{"compound": "wurtzite MgTe", "method": "r²SCAN+D4", "calculated smallest valence-to-conduction band gap at the same k-point [eV]": 3.214, "experiment": "band gap 3.49 eV (β, wurtzite, direct)"}
{"compound": "monoclinic AlGaSb2 (010) surface", "space_group": "Cm", "system": "slab thickness = 6.6 Å", "method": "LDA", "remark": "doubtful: the gap is so narrow that the bands may be crossed or inverted", "calculated smallest valence-to-conduction band gap at the same k-point [eV]": 0.343}
{"compound": "monoclinic Al4GeO8 (001) surface", "space_group": "C2/m", "system": "slab thickness = 15.1 Å", "method": "PBE0@PBE", "calculated smallest valence-to-conduction band gap at the same k-point [eV]": 4.635}
{"compound": "monoclinic Pb6S3SeTe2 (100) surface", "space_group": "C2/m", "system": "slab thickness = 13.2 Å", "method": "HSE06", "calculated smallest valence-to-conduction band gap at the same k-point [eV]": 1.457}
{"compound": "NaInSe2", "space_group": "R-3m", "system": "(11-20) surface, 7.9 Å film", "method": "HSE06", "calculated smallest valence-to-conduction band gap at the same k-point [eV]": 2.768}
{"compound": "LiAgF4", "space_group": "P21/c", "method": "r2SCAN", "calculated smallest valence-to-conduction band gap at the same k-point [eV]": 2.027}
{"compound": "orthorhombic Si3GeSn2", "space_group": "Imm2", "method": "HSE06@PBE", "calculated smallest valence-to-conduction band gap at the same k-point [eV]": 0.750}
{"compound": "monoclinic ZrHfO4", "space_group": "P2_1/m", "method": "HSE06@PBE", "calculated smallest valence-to-conduction band gap at the same k-point [eV]": 6.309}
{"compound": "trigonal AlGaN2", "space_group": "P3m1", "method": "r2SCAN", "calculated smallest valence-to-conduction band gap at the same k-point [eV]": 3.534}
{"compound": "1T-HfS2", "space_group": "P-3m1", "system": "2D form, 4 layers thick", "method": "HSE06", "calculated smallest valence-to-conduction band gap at the same k-point [eV]": 2.751}
{"compound": "trigonal AlIn2P3", "space_group": "P3m1", "method": "HSE06@PBE", "calculated smallest valence-to-conduction band gap at the same k-point [eV]": 2.015}
{"compound": "BiPO4", "space_group": "Cmcm", "system": "(001) surface, 3.6 Å film", "method": "HSE06@PBE", "calculated smallest valence-to-conduction band gap at the same k-point [eV]": 4.525}